Calculated properties

compound & space group & method & root-mean-square Fermi velocity [10⁵ m/s] & plasma frequency along a [eV] & plasma frequency along b [eV] & plasma frequency along c [eV] \\
\hline
Ti4VN4 & I4/m & DFT-r2SCAN & 3.71 & 3.51 & 3.51 & 3.50 \\
Bi2Li2Sr & P4/nmm & DFT-r2SCAN & 9.70 & 5.81 & 5.81 & 0.76 \\